First-principles data

## ZnSeF (C2)
r²SCAN shifted to the HSE06 gap results
long-wavelength limit of the optical refractive index n_∞: 1.99
ε_∞: 3.98
refractive index at 589 nm: 2.10
Δn (long-wavelength limit): 0.329
birefringence value (Δn) at λ = 589 nm: 0.430
direct absorption edge (α = 1 μm⁻¹): 2.76 eV

## tetragonal Ti3Pd5 (P4/mmm)
r²SCAN results
atomic volume: 15.3 A^3/atom

## tetragonal Ba2Au4InGa3 (P-4m2)
r²SCAN results
interband ε_2 at 0.5 eV: 79
interband ε_2 at 0.75 eV: 31
interband ε_2 at 1 eV: 26
interband ε_2 at 1.25 eV: 27
interband ε_2 at 1.5 eV: 30
interband ε_2 at 2 eV: 20

## orthorhombic Y3NiAl (Pnma)
r²SCAN results
atomic volume: 24.5 A^3/atom